{"formula": "tetragonal (P42/nmc) Hf0.5Zr0.5O2 with Fe on 18.8% of the cation sites and compensating vacancies on 4.69% of the O sites", "case": "stress-free, one quasi-random Hf13Zr13Fe6O61 cell", "xc": "r2SCAN+rVV10", "remark": "this method missed its lab check; the tetragonal cell is distorted, and is tetragonal only on average", "mean strain-clamped static permittivity, electronic plus ionic": 28.7, "lowest eigenvalue of the clamped static dielectric tensor": 22.3, "median principal value of the static relative permittivity tensor, constant strain": 28.1, "highest principal static relative permittivity at constant strain": 35.7}
{"formula": "tetragonal P42/nmc ZrO2 with Sc and Nb substituting 6.25% and 6.25% of the cations, respectively", "case": "stress-free, one quasi-random Zr28Sc2Nb2O64 cell", "xc": "GGA-PBEsol", "remark": "the same calculation in r2SCAN+rVV10 missed its lab check", "mean strain-clamped static permittivity, electronic plus ionic": 56.5, "lowest eigenvalue of the clamped static dielectric tensor": 20.0, "median principal value of the static relative permittivity tensor, constant strain": 73.6, "highest principal static relative permittivity at constant strain": 75.9}
{"formula": "tetragonal P42/nmc ZrO2 with Fe substituting 6.25% of the cation sites and charge-compensating vacancies on 1.56% of the O sites", "case": "stress-free, one quasi-random Zr30Fe2O63 cell", "xc": "DFT-LDA", "remark": "the same calculation in r2SCAN+rVV10 missed its lab check; the cell is held, and may deform if free", "mean strain-clamped static permittivity, electronic plus ionic": 40.2, "lowest eigenvalue of the clamped static dielectric tensor": 22.4, "median principal value of the static relative permittivity tensor, constant strain": 45.8, "highest principal static relative permittivity at constant strain": 52.3}
{"formula": "P42/nmc HfO2 containing 12.5 cation% Al, 6.25 cation% Ge and compensating vacancies on 3.12% of O sites", "case": "stress-free, one quasi-random Hf26Al4Ge2O62 cell", "xc": "HSE06 hybrid DFT", "remark": "the same calculation in r2SCAN+rVV10 missed its lab check; the tetragonal cell is distorted, and is tetragonal only on average", "mean strain-clamped static permittivity, electronic plus ionic": 22.0, "lowest eigenvalue of the clamped static dielectric tensor": 18.3, "median principal value of the static relative permittivity tensor, constant strain": 22.1, "highest principal static relative permittivity at constant strain": 25.5}